DFT results

| Crystal | Symmetry | Method | ΔHf [eV per atom] |
|---|---|---|---|
| NaGaTe₂ | No. 160 | DFT (r2SCAN) | -0.5 |